| Crystal | Space group | System | Theory | Energy relative to the unstrained cell [meV/atom] | Mean in-plane stress, positive in tension [GPa] |
|---|---|---|---|---|---|
| anhydrite (CaSO4) | Cmcm | +1% biaxial strain in the (100) plane, other dimensions held | GGA-PBEsol | 0.907 | 1.711 |
| Ti3C2Si | P63/mmc | +0.75% biaxial strain in the (11-20) plane | PET-MAD-S 1.6 (machine-learned potential) | 1.547 | 2.678 |